First-principles data

Calculations on RbLiCl2 (P4/nmm) with DFT (PBEsol) yield a low-frequency dielectric constant of 7.5. With DFT (PBEsol), we obtain for CsRbBr2F2 (Cmcm) a low-frequency dielectric constant of 10.0. With DFT (PBEsol), we obtain for Au2AsPO8 (C2) a low-frequency dielectric constant of 6.1. Calculations on Ca3Ag3As2P (P-62m) with DFT (PBEsol) (remark: doubtful) yield a low-frequency dielectric constant of 32.7.